Calculated properties

## Be<sub>2</sub>Hg<sub>3</sub>Se<sub>2</sub>Te<sub>3</sub> (R3m)
MGGAC results
CBM effective mass: 0.13 m_e

## InAlS<sub>2</sub> (Pnma)
r²SCAN+rVV10 results
CBM effective mass: 0.29 m_e

## nitronium nitrate (nitric anhydride), under an applied pressure of 2 GPa
r²SCAN+D4 results
CBM effective mass: 7.67 m_e

## M'-type lutetium orthotantalate, (100) plane strained biaxially by +2%, remaining dimensions unchanged
DFT (r2SCAN) results
CBM effective mass: 2.13 m_e

## LuInO<sub>3</sub> (R3c), keeping the LuBiO<sub>3</sub> lattice
DFT-PBEsol results
CBM effective mass: 0.27 m_e

## caesium iodate (R3m), -0.8% (0001) biaxial strain
DFT-PBEsol results
remark: doubtful: two programs disagree under PBEsol
CBM effective mass: 0.50 m_e

## TiSOCl<sub>6</sub> (P-1), (001) plane strained biaxially by -3%, remaining dimensions unchanged
rev-vdW-DF2 results
CBM effective mass: 2.24 m_e

## GdSbO<sub>4</sub> (I4<sub>1</sub>/a)
DFT (r2SCAN) results
CBM effective mass: 0.40 m_e

## 3R-Lu<sub>2</sub>CCl<sub>2</sub>
TASK results
CBM effective mass: 0.53 m_e

## SeO2 (Pmc21), -1% biaxial strain in the (010) plane
DFT (LDA) results
CBM effective mass: 1.14 m_e

## BaSrPb<sub>2</sub>Se<sub>4</sub> (P2/m)
TASK results
CBM effective mass: 0.31 m_e

## BaOsGeO<sub>6</sub> (P312)
DFT (r2SCAN) results
remark: doubtful: the gap is so narrow that the bands may be inverted
CBM effective mass: 2.62 m_e